{"compound": "4-atom Al cluster on the bare α-Al2O3(0001) surface", "system": "no chemical reaction with the support", "method": "PBEsol", "remark": "the same calculation in r2SCAN+rVV10 missed its lab check; the flat form isn't level", "energy of the heaped or upright form less the flat-lying form [eV]": -0.57}
{"compound": "lone Ga atom on a substrate-free pristine 1T-ZrS2 single layer", "system": "at the first-order saddle point of the penetration path", "method": "r2SCAN+rVV10", "remark": "the spin state depends on the k-mesh", "Hirshfeld moment of Ga [μB]": 0.00, "net spin moment [μB]": 1}
{"compound": "InGaZnO4 quenched into the amorphous state at 270 K ps⁻¹", "system": "O atom (of those within 4 Å) whose 1s level changes most at interstitial H (charge -1)", "method": "HSE06 on r2SCAN geometries", "remark": "such values missed their lab check; a learned potential made the glass; some sites aren't minima in HSE06; some sites include a lasting rearrangement of the glass; most sites probably have a lower form", "size of the quadrupole coupling C_Q of ¹⁷O (mean over the 3 sites where it's bonded to 1 In and 2 Ga) [MHz]": 5.58, "size of the quadrupole coupling C_Q of ¹⁷O (mean over the 4 sites where it's bonded to 1 In, 1 Ga and 1 Zn) [MHz]": 5.87, "size of the quadrupole coupling C_Q of ¹⁷O (mean over the 4 sites where it's bonded to 1 In, 1 Ga and 2 Zn) [MHz]": 2.74}
{"compound": "HfO2 (amorphous, 6.7 surface OH per nm²)", "system": "Cl atom (bonded to Mo; accepting an H bond from O) of intact adsorbed MoO2Cl2, surface coverage 0.84 nm⁻²", "method": "r2SCAN+rVV10", "remark": "one small patch, and a learned potential made the glass", "bond length Cl-Mo [Å]": 2.46, "hydrogen-bond length from H to its acceptor (accepted from O) [Å]": 2.15, "height above the adsorbate-free surface's top heavy atom [Å]": 0.5}
{"compound": "HfSi2", "space_group": "Cmcm, #63", "system": "mode I cleavage on (010), C49 structure, axes c < a < b, cut between atomic planes 1.55 Å apart, with Si outermost on both sides", "method": "r2SCAN+rVV10 on r2SCAN geometries", "remark": "not checked against measurements", "relaxed work of separation (both faces together, in the 1×1 cell) [J/m²]": 4.16, "rigid work of separation (both faces together, unrelaxed) [J/m²]": 4.28, "peak traction (in rigid separation, estimated at r2SCAN's peak opening) [GPa]": 29.7}
{"compound": "amorphous indium gallium zinc oxide with an atomic ratio of In:Ga:Zn = 4:2:3", "system": "O atom (bonded to 1 In and 2 Ga at 1.84 to 2.21 Å), melt-quench model no. 1, without defects", "method": "r2SCAN", "remark": "such values missed their lab check; a learned potential made the glass", "quadrupole coupling C_Q of ¹⁷O [MHz]": -4.77, "field-gradient asymmetry η": 0.68}
{"compound": "the asymmetric 48.6° grain boundary (2 -5 0)/(-14 -1 8) (Σ87) in CsCl-type NiAl", "method": "r2SCAN", "remark": "not checked against measurements", "grain boundary energy [J/m²]": 1.44}
{"compound": "free-standing Hf0.5Zr0.5O2 slab (parent phase: tetragonal P42/nmc, orientation: (112), cation layers: 7)", "system": "indices based on a 3.6 × 3.6 × 5.2 Å unit cell, layered Hf/Zr ordering, bare surfaces", "method": "HSE06 on r2SCAN+rVV10 geometries", "remark": "not checked against measurements", "energy of the crystal that it was cut from relative to the bulk monoclinic (P21/c) phase [meV per cation]": 124.8}
{"compound": "hydrogen interstitial (H_i) in a-In-Ga-Zn-O with In:Ga:Zn = 1:4:1", "method": "DD-PBE0", "remark": "a learned potential made the glass; not checked against measurements", "standard deviation over samples of the transition level (+1/-1, between each charge's most stable site, counting only the hydride at -1) [eV]": 0.20}
{"compound": "an isolated pair of neutral Tc and Pd atoms", "system": "lowest electronic state found, spin-unrestricted", "method": "scalar-relativistic r2SCAN", "expectation value of S² (0.3 Å apart)": 0.75, "expectation value of S² (0.35 Å apart)": 3.76, "expectation value of S² (0.4 Å apart)": 0.79, "expectation value of S² (0.45 Å apart)": 3.90, "expectation value of S² (0.5 Å apart)": 8.80, "expectation value of S² (0.6 Å apart)": 4.17}
{"compound": "gaseous InH(OtBu)", "system": "name: (tert-butoxo)hydridoindium", "method": "ωB97M-V without VV10//ωB97X-D3(BJ)", "dipole moment [D]": 1.62}
{"compound": "C dangling-bond center (C occupying an outermost-layer Si site, three back bonds to C) near the interface in model 4 of SiO2 on the (0001) and (000-1) faces of 4H-SiC", "system": "0.9 Å into the 4H-SiC from interface 1, the Si face, (0001), of 4H-SiC against SiO2, total charge +1, reaction: C-H + H in a bond of the channel → bare C + H2", "method": "HSE06 + transition-state theory with a kT/h prefactor", "remark": "one path at one site in one model; the bonds that change differ from those named; this method missed its lab check", "log10 of the zero-point-corrected reverse rate per second (at 125 °C)": 1.6, "log10 of the zero-point-corrected reverse rate per second (at 400 °C)": 6.5}